Within r²SCAN+rVV10, rhombohedral sodium lithium bismuth bromide Na2LiBiBr6 (No. 146) is found to have an in-plane (ab) electron effective mass of 0.87 m0 and an electron effective mass along the c axis of 7.8 m0.

orthorhombic Mg-Pd-Cu compound MgPd14Cu (No. 38) was studied in DFT-r2SCAN, where its formation energy per atom equals -0.12 eV/atom.

trigonal rubidium sodium neptunium bromide RbNaNpBr6 (No. 163) was studied in r²SCAN+U, where its magnetization equals 0.098 T.

hexagonal lanthanum manganese oxide LaMnO3 (No. 194) was studied in DFT-HSE06, where its calculated smallest direct gap equals 0.97 eV.